Task: estimate the r2SCAN on HSE06 geometries result for a nitrogen interstitial defect neighboring a zirconium atom occupying a hafnium lattice site in monoclinic hafnium oxide [P2$_{1}$/c, No. 14] (charge +2, spin 1/2, about C1 symmetry, nucleus: Hf with 7 O at 2.03 to 2.43 Å, 3.28 Å from the atom with the most spin) (remark: the isotropic part lacks core polarization).
Answer: ¹⁷⁷Hf isotropic hyperfine parameter a$_{iso}$ 11.2 MHz and axial part (A∥ − A$_{iso}$)/2 of the ¹⁷⁷Hf hyperfine tensor 1.22 MHz